Calculated properties

r2SCAN ΔSCF on r2SCAN+rVV10 geometries run on Ru(0001) (clean surface), N atom (bonded to 2 C and Ti) of intact adsorbed Ti(NMe2)4, adsorbate coverage of 0.99 per nm² (remark: not checked against measurements; the hole is probably overscreened in this small cell; a charge-transfer final state, so the main line may lie higher) finished: N 1s core-electron binding energy shift (ΔCEBE) referenced to N attached to 2 C and one Ti in gaseous Ti(N(CH3)2)4 after addition of the work function of the surface without adsorbates = -0.01 eV, final-state (screening) part of the N 1s shift (relative to N bonded to 2 C and Ti in gaseous Ti(NMe2)4, after adding the adsorbate-free surface's work function) = -1.79 eV